crystal, space group, method, total magnetic moment per atom [Bohr magnetons per atom]
Ni₂ThZn₃, P6/mmm, r²SCAN, 0.0
Po₂Sb₂Te, P3̄m1, r2SCAN+rVV10, 0.0